First-principles data

amorphous SiO2 with a methylated surface, used as a model of SiOCH, having 2.8 Si-CH3 and 1.4 OH per square nanometer, reaction O-H* + CoCp2 → O-Co(C5H5)* + CpH (CoCp2 = bis(cyclopentadienyl)cobalt), A = 1.45 nm², P = 10 Pa | transition-state theory on r2SCAN+rVV10 (remark: this method missed its lab check on sticking probabilities; a spin crossing wasn't calculated; one patch of a glass that a learned potential made; the slab may have a lower form) | Arrhenius activation energy E_a with the adsorbed state as initial state, T = 250 °C: 1.15 eV | log10 of the pre-exponential factor for the reaction from the adsorbed state in s⁻¹ at 250 °C: 13.0 | log10 of the surface reaction rate constant relative to the adsorbed state, k in s⁻¹, T = 250 °C: 1.9 | log10 of the reverse rate constant in s⁻¹ at 250 °C: 6.1 | log10 γ (γ = reaction probability per collision) at 250 °C: -9.7
H-passivated GaP(001) 2×2 surface, reaction GaCl(g) → GaCl* (adsorption of a growth species), one H on each dimer, 1.18 nm² cell | RPBE//r2SCAN+rVV10 (remark: not checked against measurements) | adsorption energy (negative if bound): -0.06 eV
bare iridium(111), reaction HfCl4 → HfCl3* + Cl*, A = 1.02 nm², P = 10 Pa | transition-state theory on optB88-vdW//r2SCAN+rVV10 (remark: r2SCAN+rVV10 missed its lab check on sticking probabilities) | Arrhenius activation energy E_a with the adsorbed state as initial state, T = 250 °C: 0.42 eV | log10 of the surface reaction rate constant relative to the adsorbed state, k in s⁻¹, T = 250 °C: 9.3 | log10 of the reverse rate constant in s⁻¹ at 250 °C: 11.8 | log10(r_fwd / s⁻¹) per site at 250 °C, reverse reaction neglected: 4.1
Ni3Pb2S2 (R-3m), r2SCAN-optimized geometry | r2SCAN + SOC + Boltzmann transport with a constant mean free path (remark: not checked against measurements) | transverse orbital magnetoresistance ratio averaged over three axes for field times mean free path of 100 T nm: 2.7 % | transverse orbital magnetoresistance ratio averaged over three axes for field times mean free path of 1000 T nm: 96 % | longitudinal orbital magnetoresistance Δρ/ρ at Bℓ = 100 T nm, averaged over three axes: 0.94 % | longitudinal orbital magnetoresistance Δρ/ρ at Bℓ = 1000 T nm, averaged over three axes: 20 %
Ag_Ni in NiSi(111) (Ni/Si-terminated, site depth 0.3 Å), cell edges b₀ < a₀ < c₀ | rev-vdW-DF2 | h_Ag above the clean-surface top atomic plane: 0.43 Å | Ag off-centering distance: 0.76 Å | nearest-neighbor Ag–Si distance: 2.50 Å | nearest-neighbor Ag–Ni distance: 2.75 Å | partial charge on Ag from Bader analysis: -0.23 e | Δr_max (host atoms): 0.40 Å
acid-promoted hydrolysis of the Si–C linkage in Si(CH2SiH3)F2–CH2SiH3 (model compound for SiC or SiCO) with aqueous H3O⁺, direct mechanism with no adduct intermediate, 3 additional explicit waters, etchant concentration 1 mol/L | LC-ωPBE-D3(BJ)/SMD//B3LYP-D4 (remark: this method missed its lab check; the change with temperature is unreliable; probably too high, as the hydronium must stay beside the bond) | log10(k_Eyring/s⁻¹) per bond at 80 °C with 1 mol/L etchant: -18.1 | log10(k_Eyring/s⁻¹) per bond at 160 °C with 1 mol/L etchant: -13.8
CH2CH* dissociation to C2H2* + H* at the (110) surface of molybdenum | harmonic transition-state theory on RPBE//rev-vdW-DF2 (remark: the saddle is mainly another motion than the bond's breaking) | log₁₀ of the forward rate constant k_f (s⁻¹) at 200 °C: 12.3 | log₁₀ of the forward rate constant k_f (s⁻¹) at 300 °C: 12.3 | log₁₀ of the forward rate constant k_f (s⁻¹) at 400 °C: 12.4 | log10 of the reverse rate coefficient in s⁻¹ per surface site at 300 °C, for unit coverages of the reacting species: 2.3
Mg-doped polar orthorhombic ZrO2 (Pca2₁) with Mg on 3.12% of cation sites and charge-compensating vacancies on 1.56% of O sites, (001)-oriented film at -2% epitaxial strain, biaxial, one Zr31MgO63 special quasirandom structure, uniform switching through the t-phase | HSE06 on r2SCAN+rVV10 geometries | calculated electronic band gap (at the transition state): 5.4 eV
bare Cu(111), Si atom (in C6H16NSi; bonded to 2 H and N, and to 3 Cu of the surface) of reacted SiH3(NiPr2) (split into C6H16NSi (on Cu) and H (on Cu)), coverage 1.14 per nm² | r2SCAN on r2SCAN+rVV10 geometries (remark: other products may be lower) | ground-state Bader charge of Si: 2.01 e | Bader atomic charge q(Si) in the core-hole final state, hole charge counted: 1.20 e | adsorbate's uptake of Bader electrons in response to core ionisation (overstates the charge transfer): 1.02
gas-phase dissociation SiH(NMe2)2⁻ → SiH(NMe2)⁻ + NMe2 | ωB97M-V//ωB97X-D3(BJ) (remark: not checked against measurements) | dissociation energy at 0 K: 3.21 eV
Ru (P63/mmc), freestanding nanowire (growth direction [10-10], diameter 0.61 nm), 10 atoms/cell, 300 K, I ∥ wire axis | PBEsol on rescaled r2SCAN geometries (remark: not checked against measurements; functionals differ widely on its moments) | ballistic-limit conductance (chemical potential shift Δμ = -0.2 eV): 4.14 G₀ | ballistic-limit conductance (chemical potential shift Δμ = -0.1 eV): 3.00 G₀ | ballistic-limit conductance (chemical potential shift Δμ = +0.1 eV): 4.54 G₀ | ballistic-limit conductance (chemical potential shift Δμ = +0.2 eV): 4.09 G₀
gaseous Ta(CF3)F4, name: tetrafluoro(trifluoromethyl)tantalum | ωB97X-D3(BJ) | Ta-C internuclear distance: 2.198 Å | minimum center–ligand bond length r(Ta–F): 1.848 Å | largest Ta–F separation between centre and ligand: 1.870 Å | smallest carbon–tantalum–fluorine angle: 82 deg | max. bond angle C-Ta-F: 127 deg | minimum F-Ta-F angle: 92 deg